Calculated properties

HSE06 on r2SCAN geometries predicts that cleavage on the (111) plane of BeTe (F-43m) (cut between atomic planes 2.45 Å apart, with Be outermost on one side and Te on the other) (remark: not checked against measurements; may depend on the slab's thickness; may be of another magnetic state) has a relaxed work of separation (both faces together, in the 1×1 cell) of 2.50 J/m².
DFT (r2SCAN) gives cleavage on the (100) plane of zinc telluride (No. 216) (cleaved between atomic layers 1.53 Å apart, one surface Zn-terminated and the other Te-terminated) (remark: not checked against measurements; the clean faces are a reconstruction, which may need heat to form; may depend on the slab's thickness) a relaxed work of separation (both faces together, in the 1×1 cell) of 2.46 J/m².